First-principles data

crystal & system & method & nearest-neighbor distance from the molecule's O to surface W [Å] & nearest-neighbor distance from the molecule's Mo to surface W [Å] & z(Mo, precursor) − z(top heavy atom, undisturbed layer) [Å] & Q$_{Bader}$(adsorbate) [e] \\
\hline
W (110), bare & MoO2Cl2 adsorbed on a full inhibitor layer of butanethiol (bound by BuSH → C4H9* + S* + ½ H2; 2.7 per nm²), less one molecule per cell,, A = 1.48 nm² per cell & r2SCAN+rVV10 & 2.05 & 2.58 & -2.1 & -1.57 \\